{"formula": "α-cristobalite SiO2(101) with 4.9 single silanols per nm²", "case": "reaction O-H* + ZnMe2 → O-ZnMe* + CH4 (first ligand exchange), 1.63 nm² cell", "xc": "transition-state theory on HSE06-D3(BJ)//r2SCAN+rVV10 with a CCSD(T) cluster correction", "remark": "r2SCAN+rVV10 missed its lab check on barriers", "log10 of the rate constant of crossing the barrier in s⁻¹ (from the adsorbed state, 300 °C)": 7.4, "log10 of the rate constant of crossing the barrier in s⁻¹ (from the adsorbed state, 400 °C)": 8.1}
{"formula": "Rh(acac)2* + O* → Rh(acac)* + CH3C(O)2CHC(CH3)O* on Rh(100)", "case": "acac: acetylacetonate", "xc": "harmonic transition-state theory on r2SCAN+rVV10//rev-vdW-DF2", "remark": "the same calculation in rev-vdW-DF2 missed its lab check on barriers; the barrier may be too low, as DFT didn't follow the whole path; DFT didn't follow the whole path", "log10 of the forward rate constant in s⁻¹ (200 °C, per site at unit coverages)": -7.9, "log10 of the forward rate constant in s⁻¹ (300 °C, per site at unit coverages)": -4.0, "log10 of the forward rate constant in s⁻¹ (400 °C, per site at unit coverages)": -1.2, "log10 of the backward rate constant in s⁻¹ (300 °C, per site at unit coverages)": 0.7}
{"formula": "ZrO2(-111) (monoclinic, hydroxylated, bridging OH at 4.5 nm⁻²)", "case": "Co atom (in C12H10Co2O6; bonded to 4 C and Co, and to O of the surface) of reacted dicobalt hexacarbonyl tert-butylacetylene (rearranged), adsorbed at an areal density of 0.75/nm²", "xc": "HSE06 ΔSCF on r2SCAN+rVV10 geometries", "remark": "not checked against measurements; other products may be lower; less sure for a transition metal in a compound", "core-level Co 2p3/2 binding-energy shift (relative to Co bonded to 5 C and Co in gaseous CCTBA) [eV]": -0.52}
{"formula": "magnesium monoxide", "case": "Nb replacing Mg, μ_tot(q = +2) = 1 μB, μ_tot(q = +1) = 2 μB", "xc": "DFT-r2SCAN", "remark": "such energies were too low in their lab check", "vertical emission energy if radiative (electron capture at charge +2) [eV]": 1.56, "vertical photoionization energy (electron release from charge +1) [eV]": 4.00, "vertical emission energy if radiative (hole capture at charge +1) [eV]": 1.69, "vertical photoionization energy (hole release from charge +2) [eV]": 4.14}
{"formula": "IrSi", "sg": "Pnma", "case": "Ni on Si's site", "xc": "PBEsol on r2SCAN geometries", "magnetic moment of Ni [μB]": 0}
{"formula": "hafnium zirconate", "sg": "No. 7", "case": "Rh replacing Hf, total magnetization (μB): 1 for q = -4, 0 for q = -5, metastable minimum for q = -5", "xc": "DFT-r2SCAN", "remark": "it has rearranged away from the named sites; one charge is never the lowest (negative U); the host also self-traps holes; such barriers missed their lab check, and real ones can be far lower", "Marcus capture barrier (hole capture at charge -5) [eV]": 2.46}
{"formula": "Si3N4 on the polar faces of GaN", "case": "N atom (bonded to 3 Ga at 1.84 to 1.85 Å; 0.0 Å from the defect's centre; 0.9 Å into the GaN from the interface at the N face (000-1) of GaN) at an N dangling bond (backed by three Ga) (charge -1; 0.9 Å into the GaN from the interface at the N face (000-1) of GaN) in a stack", "xc": "PBEsol ΔSCF on HSE06 geometries", "remark": "atoms' shifts narrowly missed their lab check; one small model of the interface", "core-level N 1s binding-energy shift (relative to the mean line inside the GaN without the defect) [eV]": -1.50, "initial-state part of the N 1s shift (relative to the mean line inside the GaN without the defect) [eV]": -1.59, "final-state (screening) part of the N 1s shift (relative to the mean line inside the GaN without the defect) [eV]": 0.09}
{"formula": "Si dangling bond (backed by two Si and one Ge) with N in place of the Si near the interface of SiO2 on Si0.5Ge0.5(001) strained to Si", "case": "distance from interface 2 into the Si0.5Ge0.5: 0.8 Å", "xc": "DFT-r2SCAN", "remark": "one site in one model; one charge is only metastable; the same calculation in HSE06 missed its lab check", "transition level above valence band of Si0.5Ge0.5 (0/-1) [eV]": 0.57, "transition level above valence band of Si0.5Ge0.5 (-1/-2) [eV]": 0.67}
{"formula": "β-Si3N4(0001) covered with NH2 (6.0 nm⁻²) and NH (6.0 nm⁻²)", "case": "band of the scissor of NH2 bonded to Hf and Si (mixed with the scissor of NH2 bonded to Hf; scissor of NH2 bonded to Si; 2 modes per cell) at the reacting site after the step N-HfCl(NH2)2* + NH3 → N-Hf(NH2)3* + HCl (earlier: HfCl4 binds at N-H and loses Cl as HCl, then NH3 replaces the grafted group's Cl with NH2, releasing HCl (twice)), cell area 1.5 nm²", "xc": "r2SCAN+rVV10", "remark": "such values missed their lab check in r2SCAN+rVV10; the product may have lower forms", "harmonic wavenumber of the band's lowest mode [cm-1]": 1564, "harmonic wavenumber of the band's highest mode [cm-1]": 1595}
{"formula": "luzonite-type AlGa3As4", "case": "W interstitial, ordered phase of the alloy", "xc": "DD-RSH-CAM", "remark": "a lower state may be missing; a further charge may be stable; a charge may not be stable; this method missed its lab check", "highest stable charge [e]": 3}
{"formula": "interstitial H near the a-HfO2/a-SiO2 interface", "case": "z = 4.0 Å into a-HfO2 (z = 0 at interface 1), nearest bonded atoms 1 O at q = +2 and 3 Hf at q = -1", "xc": "HISS", "remark": "one site in one model; shallow levels aren't counted; its depth differs with its charge", "stable charge with the Fermi level at the VBM of amorphous HfO2 [e]": 2, "stable charge with the Fermi level at the CBM of amorphous HfO2 [e]": -1}
{"formula": "GeO2 on (001) germanium", "case": "Ge atom (bonded to 3 O at 1.75 to 1.76 Å and 1 Ge at 2.47 Å; 1.4 Å from the defect's centre; 1.0 Å into the amorphous GeO2 from the interface) at an O vacancy (charge 0; 0.1 Å into the amorphous GeO2 from the interface) in a stack", "xc": "PBEsol ΔSCF on HSE06 geometries", "remark": "atoms' shifts narrowly missed their lab check; one small model of the interface", "core-level Ge 2p binding-energy shift (relative to the same atom without the defect) [eV]": -0.65, "initial-state part of the Ge 2p shift (relative to the same atom without the defect) [eV]": -0.02, "final-state (screening) part of the Ge 2p shift (relative to the same atom without the defect) [eV]": -0.63}